compound, space group, case, functional, result
MgHg2CdGe2Si2P8, P-4, carriers: holes, "PBEsol, with HSE06's band energies", "μh (best axis, full matrix elements) 480 cm² V⁻¹ s⁻¹; hole mobility perpendicular to the c axis in a tetragonal, trigonal or hexagonal crystal 260 cm² V⁻¹ s⁻¹; hole mobility μh along the tetragonal, trigonal or hexagonal c axis 480 cm² V⁻¹ s⁻¹; p-type weighted mobility μp(md*/m0)^(3/2) 84 cm² V⁻¹ s⁻¹; absolute value of the Seebeck coefficient S at p = 10¹⁸ cm⁻³ (p-type, same model) 340 uV/K; acoustic-phonon share of the inverse hole mobility 1/μh (nearest 5%) 10 %"
Cs2NdCl5, "Pnma, #62", -, r2SCAN+rVV10, average volume per atom 34 Å³ per atom
CaY2Th2Se8, "R-3m, #166", -, r2SCAN+rVV10, formation energy from the elements -2.0 eV/atom
copper metaborate, "Pccn, #56", -, r2SCAN, maximum atomic magnetic moment μ_max 0.69 μ_B; net magnetization 0.00 T; FM stabilisation energy against the most favourable competing order -21 meV per magnetic atom
CeNiGa, P-62m, -, r2SCAN, K0 101 GPa
RbNaLiCuTe2, "P-4m2, #115", -, HSE06+D3, formation energy from the elements -0.9 eV/atom
Rb2Li3CuSeS2, "C2/m, #12", -, rev-vdW-DF2, formation energy from the elements -1.1 eV/atom
Mg5Mn2O8, "Immm, #71", -, r2SCAN+U, K0 150 GPa